amorphous Y0.6Ge0.4O1.7/GaN heterojunction by dielectric-dependent PBE0 (remark: a learned potential made the glass) => calculated band-gap energy of the gate insulator 5.760 eV